Computed values

Compound  Symmetry  System  Method  Result
In3 Te4  R$\bar{3}$m, No. 166  biaxially strained by +0.8% in the (0001) plane  PBE+D3(BJ)  density of states within about 0.2 eV of the Fermi level 0.243 states/eV per atom; energy relative to the unstrained cell 0.878 meV/atom; mean in-plane stress, positive in tension 0.582 GPa
Cu7 Ni1  Cmmm, No. 65  -  PBE  density of states within about 0.2 eV of the Fermi level 0.380 states/eV per atom